Computed values

formula  space group  system  functional  remark  result
IGZO (InGaZnO4)  P2/m  Sn_Ga–N_O, cation-ordered structure, lowest-energy configuration for each charge state  HSE  not checked against measurements  lowest principal value of the elastic dipole (positive if it expands the crystal) (charge 0) 8.3 eV; middle principal value of the elastic dipole (positive if it expands the crystal) (charge 0) 9.4 eV; highest principal value of the elastic dipole (positive if it expands the crystal) (charge 0) 11.2 eV
amorphous SiO2 with 4.1 OH per nm²  -  reaction O-H* + Mo(cht)(CO)3 → O-Mo(CO)3(cht·H)* (Mo(cht)(CO)3 = tricarbonyl(cycloheptatriene)molybdenum) at a full inhibitor layer of acetic acid (bound by AcOH + OH* → C2H3O2* + H2O; 3.4 per nm²), less one molecule per cell,, 1.45 nm² cell  rev-vdW-DF2//r2SCAN+rVV10  not checked against measurements; one patch of a glass that a learned potential made; the slab has a lower form  transition-state energy (relative to the separated reactants) 0.48 eV; activation barrier (from the adsorbed state) 1.18 eV; shift of the transition-state energy by the inhibitor (inhibited less uninhibited surface, each at its best site) 0.44 eV; reaction energy (from the separated reactants to the adsorbed products) -0.29 eV
initially bare Ru(0001), after adsorbing 1.3 S per nm²  -  reaction S(g) → S(surface), 0.76 nm² cell  r2SCAN+rVV10  this method missed its lab check  mean reaction energy (from zero up to this coverage) -6.14 eV
monoclinic HfO2(-111) hydroxylated to 2.3 bridged and 2.3 terminal OH groups/nm²  -  adsorbed product of the step Ru(chd)(CO)3 → Ru(chd)(CO)2* + CO (chd = 1,3-cyclohexadiene), adsorbed at a surface density of 0.76 × 10¹⁴ per cm²  r2SCAN on r2SCAN+rVV10 geometries  the product may have lower forms  shift of the vacuum level by the adsorbate (relative to the adsorbate-free surface) -0.15 eV
Si(100)-(2×1) with one OH and one H on each dimer (OH all on the same side of the row) and adsorbed H2O2  -  coverage 0.85 per nm², reacted: split into 2 × OH (on Si), 1 O-O bond opened  RPBE-D3//r2SCAN+rVV10  not checked against measurements; other products may be lower  reactive adsorption energy from the gas (negative if exothermic) -5.43 eV
clean TiN(100)  -  reaction [C4H9S]* + Ru(dmbd)(CO)3 → [C4H9S]Ru(dmbd)(CO)2* + CO (Ru(dmbd)(CO)3 = tricarbonyl(2,3-dimethylbutadiene)ruthenium) at a full inhibitor layer of butanethiol (bound by BuSH → C4H9S* + ½ H2; 5.6 per nm²), less one molecule per cell,, A = 1.78 nm² per cell  r2SCAN+rVV10  not checked against measurements; from a constrained structure, not a true saddle; the reference layer relaxed to a lower form  transition-state energy (relative to the separated reactants) 2.23 eV